First-principles data

DFT-r2SCAN gives tetragonal MnFe2Co3 (P4/mmm) (remark: without LO-TO splitting) a highest phonon wavenumber at q = 0 (without LO–TO splitting) of 325 1/cm.
MACE-MPA-0 (machine-learned potential) gives triclinic KB3S5 (P1) (uniaxial ε_[010] = +2.4%, ε⊥ = 0) (remark: without LO-TO splitting) a highest phonon wavenumber at q = 0 (without LO–TO splitting) of 841 1/cm.
DFT-r2SCAN predicts that tetragonal LiAg4H5 (I4/m) (remark: without LO-TO splitting) has a highest phonon wavenumber at q = 0 (without LO–TO splitting) of 1271 1/cm.
DFT-HSE06 gives monoclinic GaAl2As2Sb (Pm) (remark: without LO-TO splitting) a highest phonon wavenumber at q = 0 (without LO–TO splitting) of 367 1/cm.
PET-MAD-S 1.6 (machine-learned potential) predicts that monoclinic Na2In2S3Se (C2) (remark: without LO-TO splitting) has a highest phonon wavenumber at q = 0 (without LO–TO splitting) of 330 1/cm.
DFT-PBEsol gives tetragonal Ta2NbSi2 (P4/mbm) (remark: without LO-TO splitting) a highest phonon wavenumber at q = 0 (without LO–TO splitting) of 472 1/cm.
PET-OMAD-S (machine-learned potential) predicts that AgCuHgPbSe4 (I-4) (remark: without LO-TO splitting) has a highest phonon wavenumber at q = 0 (without LO–TO splitting) of 193 1/cm.
MACE-MPA-0 (machine-learned potential) gives orthorhombic Au3PS4 (Pmn2_1) (remark: doubtful: it relaxed to a cell whose proportions differ from the given one's by over 8%; without LO-TO splitting) a highest phonon wavenumber at q = 0 (without LO–TO splitting) of 506 1/cm.
DFT-PBEsol predicts that zinc-blende AlP (F-43m) (remark: without LO-TO splitting) has a highest phonon wavenumber at q = 0 (without LO–TO splitting) of 434 1/cm. Measurements on AlP (F-43m) find a zone-centre TO phonon of 54.6 meV (300 K).
DFT-r2SCAN predicts that tetragonal Ni7PdSi4 (I-42m) (remark: without LO-TO splitting) has a highest phonon wavenumber at q = 0 (without LO–TO splitting) of 427 1/cm.
DFT-r2SCAN gives monoclinic K2ZrCl2I4 (C2/m) (remark: without LO-TO splitting) a highest phonon wavenumber at q = 0 (without LO–TO splitting) of 314 1/cm.
DFT-PBEsol predicts that orthorhombic NiZnSi (Imma) (remark: without LO-TO splitting) has a highest phonon wavenumber at q = 0 (without LO–TO splitting) of 375 1/cm.
PET-OMat-S (machine-learned potential) predicts that PtAuZn (I4mm) (remark: without LO-TO splitting) has a highest phonon wavenumber at q = 0 (without LO–TO splitting) of 189 1/cm.
DFT-HSE06 predicts that tetragonal CaMn2Sn2 (I4/mmm) (cell parameters taken from BaMn2Sn2) (remark: without LO-TO splitting) has a highest phonon wavenumber at q = 0 (without LO–TO splitting) of 181 1/cm.
DFT (LDA) gives cubic RuSn (Pm-3m) (remark: without LO-TO splitting) a highest phonon wavenumber at q = 0 (without LO–TO splitting) of 168 1/cm.
DFT-r2SCAN gives tetragonal Y2CuZnSb2O2 (P-4m2) (remark: without LO-TO splitting) a highest phonon wavenumber at q = 0 (without LO–TO splitting) of 502 1/cm.